{"formula": "bare Pnma-NiSi(010) (shortest cell edge along b)", "case": "surface Ni atom (bonded to 6 Si, and to Ru of the adsorbate; 1.5 Å below the adsorbate-free surface's top heavy atom) beside reacted RuO4 (split into O3Ru (on Ni and Si) and O (on Si)), surface concentration Γ = 0.89 nm⁻²", "xc": "RPBE ΔSCF on r²SCAN+rVV10 geometries", "remark": "its lab check passed, but had no case like this; the thin slab distorts; the surface is metastable, as it has a lower form; other products may be lower", "nickel 2p3/2 core-electron binding energy shift (ΔCEBE) from the same level in the substrate [eV]": -0.25}